{"compound": "ZrGexSi1−xO4 (x = 0.65)", "space_group": "I41/a", "system": "random substitutional alloy", "method": "r²SCAN", "formation energy [eV per atom]": -3.0}
{"compound": "NbRh", "space_group": "P4/mmm", "system": "(101) surface, ending in NbRh over NbRh", "method": "r²SCAN", "work function [eV]": 4.5}
{"compound": "CaMgPt2Si2", "space_group": "P-3m1", "system": "(0001) surface, ending in half a plane of Ca over PtSi", "method": "r²SCAN", "tensile surface stress averaged over directions [N/m]": -0.1}
{"compound": "PdSe2", "space_group": "P21/c", "system": "F incorporated on the Se sublattice (F_Se), at the allowed chemical potentials that minimize its formation energy", "method": "r2SCAN+rVV10 with HSE06 band edges", "remark": "further charges may be stable", "formation energy with Fermi level at valence band top (charge +1) [eV]": 1.89, "formation energy with Fermi level at valence band top (charge -1) [eV]": 1.79, "formation energy with Fermi level at valence band top (charge -2) [eV]": 3.23, "formation energy with Fermi level at valence band top (charge -3) [eV]": 4.52}